ωB97X-D3(BJ) predicts that the transition state of the gas-phase silylation MoO2Br2 + SiHCl3 → MoO2(SiCl3)Br + HBr (singlet path) has a r(Mo–Br) for the bond being broken of 2.74 Å, a Mayer bond order of the breaking Mo–Br bond of 0.53, a r(H–Si) for the bond being broken of 2.01 Å, a Mayer bond order of the breaking H–Si bond of 0.12, a length of the forming Mo–Si bond of 2.66 Å and a MBO(Mo···Si) for the bond being formed of 0.71.